two-atom system of uncharged Li and Hg in free space, state: lowest found, energy reference: free atoms by scalar-relativistic MP2 (remark: not checked against measurements) -> potential energy of interaction with the atoms 1.3 Å apart 12.92 eV, potential energy of interaction with the atoms 1.4 Å apart 9.127 eV, potential energy of interaction with the atoms 1.5 Å apart 6.506 eV, potential energy of interaction with the atoms 1.6 Å apart 4.673 eV, potential energy of interaction with the atoms 1.8 Å apart 2.389 eV, potential energy of interaction with the atoms 2 Å apart 1.158 eV
an isolated pair of neutral Cu and Sr atoms, lowest electronic state found, relative to the separate atoms by scalar-relativistic PBE0 (remark: not checked against measurements) -> potential energy of interaction with the atoms 0.25 Å apart 11153.1 eV, potential energy of interaction with the atoms 0.3 Å apart 7246.2 eV, potential energy of interaction with the atoms 0.35 Å apart 4820.9 eV, potential energy of interaction with the atoms 0.4 Å apart 3363.7 eV, potential energy of interaction with the atoms 0.45 Å apart 2407.4 eV, potential energy of interaction with the atoms 0.5 Å apart 1753.4 eV
two-atom system of uncharged Be and Sn in free space, state: lowest found, energy reference: free atoms by scalar-relativistic PBE0 (remark: not checked against measurements) -> potential energy of interaction with the atoms 0.4 Å apart 812.0 eV, potential energy of interaction with the atoms 0.45 Å apart 600.9 eV, potential energy of interaction with the atoms 0.5 Å apart 457.9 eV, potential energy of interaction with the atoms 0.6 Å apart 274.4 eV, potential energy of interaction with the atoms 0.7 Å apart 165.0 eV, potential energy of interaction with the atoms 0.8 Å apart 101.8 eV
two-atom system of uncharged Sb and Bi in free space, state: lowest found, energy reference: free atoms by scalar-relativistic MP2 (remark: not checked against measurements; lacks spin-orbit coupling, which matters here) -> potential energy of interaction with the atoms 2 Å apart 2.727 eV, potential energy of interaction with the atoms 2.2 Å apart -0.981 eV, potential energy of interaction with the atoms 2.4 Å apart -2.394 eV